Calculations on the reaction Ti(CH3)2Cp2* → Ti(CH3)2(Cp)* + (Cp)* on Si-terminated C54-TiSi2(111) precovered with 8.8 Si per nm² (1.82 nm² cell) with optB88-vdW//rev-vdW-DF2 (remark: the same calculation in rev-vdW-DF2 missed its lab check on clean surfaces' barriers; a pose with a barely broken bond is lower; an adsorbed state may be short-lived; the search may have missed a lower arrangement of the layer) yield an activation barrier from the adsorbed reactant of 1.35 eV.
With ωB97X-D3(BJ), we obtain for the bimolecular gas-phase exchange Ta(CH$_3$)$_3$Br$_2$ + Al(CH$_3$)$_3$ → Ta(CH$_3$)$_4$Br + Al(CH$_3$)$_2$Br a Ta-C distance (new bond in the first product) of 2.13 Å, a Ta-C Mayer bond order (new bond in the first product) of 1.11, a Hirshfeld charge on the Ta in the first product of 0.71 e, a Al-Br distance (new bond in the second product) of 2.27 Å, a Al-Br Mayer bond order (new bond in the second product) of 1.12 and a Hirshfeld charge on the Al in the second product of 0.55 e.
Calculations on Zn_i at the Sb-terminated core of the 90° Shockley partial in GaSb (F-43m) (Burgers vector 1/6⟨112⟩, line along ⟨110⟩, glide plane (111), core structure: glide set, with the double-period reconstruction, one defect per 17.3 Å of line) with HSE06 on r2SCAN geometries (remark: not checked against measurements; includes the potential of a charged line, which depends on the cell; an electronic state is unsure) yield a transition level above the bulk valence band (0/-2, at the core) of 0.18 eV.
Calculations on BeSe (F-43m) (in tension along [100], other stresses relaxed) with RPBE (remark: the same calculation in r2SCAN missed its lab check; in r2SCAN an instability sets in before the peak) yield an ideal tensile strength (first peak of the true stress) of 32.1 GPa.
With LAK on r2SCAN geometries, we obtain for an O atom (bonded to 3 In and 1 Ga; 3.38 Å from the defect) at interstitial H (charge -1; as H on metal; nearest metals Ga at 1.6 Å, Ga at 2.9 Å, In at 3.0 Å, Zn at 3.5 Å and Ga at 3.5 Å) in amorphous In-Ga-Zn oxide (In:Ga:Zn = 3:2:1) (remark: such values missed their lab check; a learned potential made the glass; usually not the lowest form at this charge) a quadrupole coupling C_Q of ¹⁷O of 3.52 MHz.
Calculations on the band of the Hf-O stretch of OH bonded to Hf (mixed with the motion of the slab's own bonds; torsion of OH bonded to Hf; one mode per cell) at the reacting site before the step O-H* + HfCl4 → O-HfCl3* + HCl on (-111) facet of monoclinic HfO$_2$ hydroxylated to 2.3 terminal and 2.3 bridging OH sites per nm² (1.3 nm² cell) with r2SCAN+rVV10 (remark: less sure, as it couples to atoms that were held) yield a share of the named motion in the band of 54 %.
With RPBE on rescaled r2SCAN geometries, we obtain for the substitutional-interstitial Ru-C pair (Ru on the Mo site) in Mo (Im-3m) (108-site supercell, 1.92 Å apart, sharing no host neighbours, C beside 5 Mo) (remark: not checked against measurements) a binding energy (positive if they attract) of 0.422 eV.
With r2SCAN+rVV10, we obtain for dicobalt hexacarbonyl tert-butylacetylene adsorbed on fluorinated rutile SnO2(110), with 4.7 terminal F and 4.7 bridging F per nm² (coverage 0.78 per nm², intact) (remark: not checked against measurements; the gap nearly closes, so it's sensitive to the cell and method; depends on the slab's thickness) an adsorption energy (negative if bound) of -1.23 eV.
Calculations on the reaction B-O + H2S → B-SH + H-O of one molecule with one B-O bond in borophosphosilicate glass (BPSG) with 3 B and 2 P atoms per 14 Si atoms (Si$_{28}$B$_6$P$_4$O$_{75}$ cell) (at one 1.36 Å bond picked as typical, with the attacked B bonded to 3 O, and the leaving O to 1 B and 1 Si at an angle of 137° to the bond) with r2SCAN+rVV10 (remark: the glass is a bond-switching model) yield a calculated gap of the cell at Γ (before the molecule comes) of 5.71 eV and a calculated gap of the cell at Γ (with the molecule beside it, before it reacts) of 5.11 eV.
Calculations on aqueous-phase Si–N bond cleavage by H2O in the silicon nitride model cluster SiF$_3$-NHSiH$_3$ (1 further explicit water, in pure water, associative path) with LC-ωPBE-D3(BJ)/SMD//B3LYP-D4 (remark: this method missed its lab check) yield a Gibbs energy of the reactant complex relative to the separated reactants (25 °C) of 18.7 kJ/mol, a Gibbs energy of the first transition state relative to the separated reactants (Si-O forms, 25 °C) of 24.0 kJ/mol, a Gibbs energy of the first intermediate relative to the separated reactants (adduct, 25 °C) of 12.7 kJ/mol, a Gibbs energy of the second transition state relative to the separated reactants (2 H transfers, 25 °C) of 55.6 kJ/mol, a Gibbs energy of the second intermediate relative to the separated reactants (adduct, 25 °C) of -21.1 kJ/mol and a Gibbs energy of the product complex relative to the separated reactants (25 °C) of -43.8 kJ/mol.
Calculations on the reaction 1/2 O2(g) → O(surface) on GaAs(110) surface carrying 13.3 adsorbed oxygen atoms per nm², with no adsorbates beforehand (1.35 nm² cell) with rev-vdW-DF2//r2SCAN+rVV10 (remark: r2SCAN+rVV10 missed its lab check on metals; a rebuilt layer, which a real surface needn't reach) yield a mean reaction energy (from zero up to this coverage) of -2.45 eV and a mean reaction energy (from 8.9 per nm² up to this coverage) of -2.40 eV.
Calculations on Y at the Zr position in ZrHfO$_4$ (Pc) (net spin 2 μB at charge +1 and 1 μB at charge 0) with HSE06 + one-dimensional multiphonon theory (remark: the same atoms are lower as another defect; the host also self-traps holes; such values missed their lab check badly, and real capture can be far faster) yield a direct multiphonon capture cross-section at 300 K (hole capture at charge 0) of 2e-15 cm², a direct multiphonon capture cross-section at 150 K (hole capture at charge 0) of 1e-15 cm², a direct multiphonon capture cross-section at 450 K (hole capture at charge 0) of 2.9e-15 cm², a direct multiphonon capture coefficient at 300 K (hole capture at charge 0) of 1.5e-08 cm³/s and an activation energy of the capture cross-section near 300 K (hole capture at charge 0) of 0.03 eV.
With GGA-PBEsol, we obtain for O GB diffusion, Σ5 (001) twist boundary in fcc Ir (remark: the same calculation in r2SCAN missed its lab check) an energy of the substitutional O above the most stable state of O there of 0.04 eV and an energy of the interstitial O above the most stable state of O there of 0.00 eV.
Calculations on a complex of Si at the Zr position and Ti at the Zr position in m-ZrO$_2$ (charge -1, spin 1/2, about C1 symmetry, nucleus: Zr with 7 O at 2.07 to 2.25 Å, 3.37 Å from the atom with the most spin) with PBEsol on HSE06 geometries (remark: not checked against measurements) yield a quadrupole coupling eQVzz/h of ⁹¹Zr of -25.4 MHz.
Calculations on a Ga atom (bonded to 4 O; 2.99 Å from the defect) at an O vacancy holding two H (charge +2; as one H on metal and a hydroxyl; the missing O was bonded to 2 Ga and 1 Zn; nearest metals Ga at 1.8 Å, Ga at 1.9 Å, Zn at 3.2 Å, Ga at 3.4 Å and Ga at 3.5 Å) in amorphous oxide of Ga and Zn in the atomic ratio 2:1 with LAK on r2SCAN geometries (remark: such values missed their lab check; a learned potential made the glass) yield a quadrupole coupling C_Q of ⁷¹Ga of -28.8 MHz.
With HSE06 on r2SCAN geometries, we obtain for iridium interstitial in amorphous Ga$_2$O$_3$ (Fermi level at mid-gap) (remark: not checked against measurements; a learned potential made the glass) a most stable charge state of 3 e.